CuAu$_3$Sb$_8$ in C2/m, No. 12
functional: r2SCAN
mass per unit volume: 8.794 g/cm³
average distance from each atom to its closest neighbor: 2.710 Å
unit-cell edge length a: 10.85 Å
b-axis length: 8.483 Å
unit-cell edge length c: 8.588 Å
angle β between the conventional lattice vectors a and c: 128.9 degrees

Na$_6$OS$_2$ in P-3m1, No. 164
functional: r2SCAN
mass per unit volume: 2.195 g/cm³
average distance from each atom to its closest neighbor: 2.379 Å
unit-cell edge length a: 6.480 Å
unit-cell edge length c: 4.537 Å
mean S-site bond distance (CN = 12): 3.059 Å

rock salt magnesium selenide, (001) biaxial strain, ε = -2%
functional: r2SCAN
mass per unit volume: 4.325 g/cm³
average distance from each atom to its closest neighbor: 2.677 Å
d$_{min}$(Mg–first shell): 2.677 Å
maximum first-shell Mg–neighbour separation r$_{max}$: 2.766 Å
ε$_⊥$ (normal to the (001) plane): 1.245 %
measured: unstrained MgSe (rock salt, Fm-3m): density 4.21 g/cm³

MgZn$_2$Se$_3$ in P31m, No. 157
functional: r2SCAN
mass per unit volume: 4.535 g/cm³
average distance from each atom to its closest neighbor: 2.470 Å
unit-cell edge length a: 7.051 Å
unit-cell edge length c: 6.667 Å
mean Se-site bond distance (CN = 4): 2.496 Å